* ZnSn3O4 in P4mm, on the lattice of CdSn3O4: optB88-vdW electron effective mass 0.49 m_e
* Sc3Y2Al3N8 in Cm: GGA-PBE electron effective mass 0.46 m_e
* Cd2VAsO7 in C2/m, #12: LDA electron effective mass 1.91 m_e
* Pb2SnZr3O9 in P-3m1, #164, at the lattice parameters of Pb2SnTi3O9: PBE+U electron effective mass 0.24 m_e
* SnSi5Ge6 in C2, #5: GGA-PBE electron effective mass 0.14 m_e
* TiPtS4 in P2/m, #10: PBE+D3(BJ) (remark: doubtful: the gap is so narrow that the bands may be inverted) electron effective mass 0.41 m_e
* Ca2TiSnO6 in R3m, #160: GGA-PBE (remark: doubtful) electron effective mass 1.82 m_e
* B5P3As2 in R3m, #160: SCAN electron effective mass 0.31 m_e
* perovskite KZnF3 in Pm-3m: rSCAN electron effective mass 0.46 m_e
* tetragonal BaO2 in I4/mmm, -1% uniaxial strain along [100]: GGA-PBEsol electron effective mass 0.56 m_e
* Pb3ZrTi2O9 in Pmm2, #25: GLLB-SC (remark: doubtful) electron effective mass 1.56 m_e
* strontium indium sulfide in Cccm, #66, strained +1.5% in shear between [010] and [100]: PW91 electron effective mass 0.28 m_e
* 33R-SiC in R3m, +1.5% uniaxial strain along [11-20]: GGA-PBEsol (remark: doubtful: the result may have an error that comes from the set-up or the analysis) electron effective mass 0.44 m_e; vs experiment: unstrained SiC (alpha, wurtzite, P63mc): electron mass = 0.6 m_e (300 K)
* Tl2CO3 in C2/m, +1.5% biaxial strain in the (010) plane: GGA-PBEsol electron effective mass 0.52 m_e
* Sn3SO6 in Cmcm, #63, at the lattice parameters of Pb3SO6: r2SCAN+rVV10 electron effective mass 0.72 m_e
* Ge6SeTe5 in Cm, +2% biaxial strain in the (001) plane, other dimensions held: SCAN electron effective mass 0.23 m_e